## NbMoSe4, 2D sheet
PBEsol results
vacuum work function: 5.5 eV

## orthorhombic Ru2PtAl3 [Cmmm]
PBEsol results
elastic-constant Debye temperature TD: 491.3 K

## orthorhombic Ag3AsS4 [Pmn21], (100) surface, d_slab = 15.5 Å
LDA results
remark: doubtful: it includes the strain energy of another functional's geometry
surface energy γ: 0.4 J m⁻²

## tetragonal Zr8Au [I4/mmm], (101) surface, d_slab = 11.6 Å
PBEsol results
surface energy γ: 1.8 J m⁻²

## monoclinic TiSnSSe3 [Cm], 2D sheet, N = 2 layers
r2SCAN results
remark: doubtful
vacuum work function: 6.0 eV

## orthorhombic Mg4La2PdAu [Amm2], nickel substituting for gold, 1 out of 4
AM05 results
remark: doubtful: it includes the strain energy of another functional's geometry
ΔE_sub: 1.1 eV

## RbLi2F3 [Immm], (100) surface, 3.8 Å film
mBEEF results
electron affinity χ: 1.0 eV

## monoclinic TaAs2 [C2/m], neutral tantalum-on-arsenic antisite (5-fold site), As-rich environment, 36 atoms per supercell
BEEF-vdW results
remark: doubtful: it includes the strain energy of another functional's geometry
E_f: 4.3 eV

## triclinic B2TeSeS2 [P-1]
r2SCAN results
average high-frequency dielectric constant: 4.539
n∞ (orientational average): 2.131

## tetragonal RhCo2Ni [I4/mmm]
PBEsol results
cell volume per atom: 11 Å3/atom

## Ta11Nb [Cmmm], (010) surface, 20.9 Å film
HSE06 results
computed VBM–CBM gap: 0.0 eV

## monoclinic Al4B2As3Sb3 [Cm], bismuth substituting for antimony (site 2 of 3), 1 out of 9
HSE06 results
computed largest Eg near the Fermi energy: 0.780 eV
computed ε(lowest unoccupied) − ε(highest occupied): 0.780 eV

## hexagonal RbNiBr3 [P63/mmc], (10-10) surface, d_slab = 18.8 Å
HSE06 results
remark: not the ground state
largest single-site spin moment (m_max): 1.647 μ_B

## Mn3Co4Ga [I4/mmm], (100) surface, 4.0 Å film
r2SCAN results
average nearest-neighbor distance ⟨dNN⟩: 2.421 Å
extent of the slab's atomic coordinates along the surface normal: 3.705 Å
smallest interatomic separation: 2.299 Å

## triclinic RbBi2Br7 [P-1], (010) surface, d_slab = 9.1 Å
r2SCAN results
electron affinity χ: 3.8 eV

## Au3SnSb2 [I4/mmm], (100) surface, 4.0 Å film
HISS results
vacuum work function: 4.7 eV

## trigonal ZrRh3Zn2 [P-3m1], vanadium substituting for zirconium, 1 out of 6
HSE06 results
remark: doubtful: it includes the strain energy of another functional's geometry
ΔE_sub: 1.4 eV

## triclinic Ta2Pt3S2Se8 [P-1]
HSE06+D3(BJ) results
electronic DOS in a window of about ±0.4 eV centered on the Fermi energy: 0.221 states/eV per atom

## tetragonal Nb5Mo4Al [P4/mmm], (110) surface, d_slab = 9.1 Å
PBEsol results
vacuum work function: 4.6 eV

## 1T-PtTe2
SCAN+rVV10 results
electronic DOS in a window of about ±0.4 eV centered on the Fermi energy: 0.359 states/eV per atom

## tetragonal CdSn3Se4 [P4/mmm]
PET-MAD-S 1.6 (machine-learned potential) results
c44: 14.61 GPa
Poisson's ratio (Voigt–Reuss–Hill average): 0.299
polycrystalline longitudinal sound velocity: 3.712 km s⁻¹
polycrystalline transverse sound velocity: 1.988 km s⁻¹
elastic-constant Debye temperature TD: 222.4 K

## Sc4GaTe2Se [P2/m], neutral Ga-on-Sc antisite (next to 2 Ga, 1 Se and 3 Te), 32-atom cell
HSE06 results
electronic DOS in a window of about ±0.4 eV centered on the Fermi energy: 0.296 states/eV per atom

## Ca2SnO4 [Pbam], Ir substituting for Sn, 1 in 4
r²SCAN+D3(BJ)-ATM results
ΔE_sub: 3.6 eV

## monoclinic La2PdGe2 [C2/m], (010) surface, d_slab = 6.6 Å
HSE06 results
vacuum work function: 3.3 eV